formula & symmetry & functional & lowest optical phonon at the zone centre (negative if imaginary) [cm⁻¹] \\
\hline
SnMoS2Se2 & P-6m2 & rVV10 & -40.51 \\